First-principles data

hexagonal ordered BiGa0.5In0.5S3 in P-6m2, No. 187 (uniaxial [0001] strain of +3%) was studied in DFT-PBEsol, where its mean transverse normal strain equals -1.060 %. hexagonal C3Nb4Si in P63/mmc, No. 194 (uniaxial [0001] strain of -3%) was studied in DFT-r2SCAN, where its mean transverse normal strain equals 0.994 %. Within DFT-PBEsol, tetragonal bismuth oxyselenide in I4/mmm, No. 139 (uniaxial [001] strain of +4.5%) is found to have a mean transverse normal strain of -0.792 %. rhombohedral ordered Sc0.8Al0.2N in R-3m, No. 166 (uniaxial [11-20] strain of -1.5%) was studied in DFT-PBE, where its mean transverse normal strain equals 0.327 %. tetragonal Pt6SnZn in P4/mmm, No. 123 (uniaxial [001] strain of -1.2%) was studied in DFT-PBE, where its mean transverse normal strain equals 0.467 %. tetragonal ordered Mg0.5Cd0.5Te in P4/mmm, No. 123 (uniaxial [001] strain of -1%) was studied in DFT (LDA), where its mean transverse normal strain equals 0.256 %. tetragonal Ge3Ta5 in I4/mcm, No. 140 (uniaxial [110] strain of +0.5%) was studied in DFT-PBE, where its mean transverse normal strain equals -0.141 %. Within DFT (LDA), rhombohedral Li7O6Ta in R3, No. 146 (uniaxial [0001] strain of -1.5%) is found to have a mean transverse normal strain of 0.464 %.